Simulation summary

RaZnPF [P4/nmm], Ba$_{Ra}$ center, doped with 25% barium | mTASK | theoretical widest gap near the Fermi level 1.126 eV | theoretical gap between filled and empty levels 1.126 eV
Y$_{4}$Ru$_{6}$SiGe$_{9}$ [P1], middle impurity pair | DFT-HSE06 | theoretical widest gap near the Fermi level 0.217 eV | theoretical gap between filled and empty levels 0.217 eV
rhombohedral CsPbF$_{3}$, neutral V$_{Pb}$ center, 30-atom supercell | mBJ | theoretical widest gap near the Fermi level 3.543 eV | theoretical gap between filled and empty levels 1.346 eV
W$_{2}$Mo$_{3}$S$_{4}$Se$_{6}$ [Cm] | rev-vdW-DF2 | theoretical widest gap near the Fermi level 0.907 eV | theoretical gap between filled and empty levels 0.907 eV
Ga$_{8}$Te$_{3}$Se$_{4}$S [Pm], neutral V$_{Te}$ center (site 1 of 3), 32-atom supercell | DD-r2SCANH | theoretical widest gap near the Fermi level 1.027 eV | theoretical gap between filled and empty levels 1.027 eV
MgGeNb$_{2}$O$_{8}$ [Cm] | DFT-HSE06 | theoretical widest gap near the Fermi level 4.872 eV | theoretical gap between filled and empty levels 4.872 eV
SrGeP2O8 [C2/m], Pb substituting for Ge, 1 in 4 | DFT-HSE06 | theoretical widest gap near the Fermi level 4.360 eV | theoretical gap between filled and empty levels 4.360 eV
YTlSeTe [R3m], neutral V$_{Y}$ center, 28-atom supercell | DFT-HSE06 | theoretical widest gap near the Fermi level 1.600 eV | theoretical gap between filled and empty levels 0.000 eV